First-principles data

Formula; Symmetry; Case; Functional; Remark; Result
Ti3Nb3Ge4; Amm2; neutral Ge vacancy (site 1 of 3), 40-atom cell; DFT-r2SCAN; -; density of states within about 0.4 eV of the Fermi energy 0.492 states/eV per atom
Ca8As5P; I-4; neutral calcium vacancy (site 2 of 2), 28 atoms per supercell; DFT-r2SCAN; -; "mean radial shift ⟨Δr⟩ of the defect's first neighbours (negative if inward) -0.350 Å; maximum atomic displacement in the host lattice 1.004 Å"
AuSn5P4; I4/mmm; -; HSEsol; -; computed band-gap energy 0.00 eV
(001) Fe2Pd6Ag surface; C2/m; 7.6 Å thick layer; DFT-r2SCAN; -; "mean nearest-neighbor separation 2.520 Å; film thickness t from the outermost nuclear positions 6.250 Å; closest atom–atom distance 2.411 Å"
Hf5Zr2C3N4; Cm; Se substituting for N (site 3 of 4), 1 in 12; AM05; -; density of states within about 0.4 eV of the Fermi energy 0.257 states/eV per atom
Ca3MgIn12; P4/mmm; -; DFT-HSE06; doubtful; density of states within about 0.4 eV of the Fermi energy 0.418 states/eV per atom
Fe13Si3; Pm-3m; Cr substituting for Fe (site 3 of 4), 1 in 26; DFT-PBEsol; doubtful; "density of states within about 0.4 eV of the Fermi energy 0.938 states/eV per atom; spin polarisation of the electronic states near the Fermi level 17.89 %; net spin magnetization integrated over the cell 39.55 Bohr magnetons; maximum local spin moment 2.479 Bohr magnetons"
(101) Au2In surface; I4/mcm; 6.8 Å thick layer; DFT-r2SCAN; -; workfunction 4.52 eV